formula & functional & remark & log10 of the backward rate constant in s⁻¹ (300 °C, per site at unit coverages) \\
\hline
SiH2I2* ⟶ SiH2I* + I* on the Si-terminated ZrSi2(021) surface (c < a < b) & harmonic transition-state theory on RPBE//rev-vdW-DF2 & a pose with a barely broken bond is lower & -1.8 \\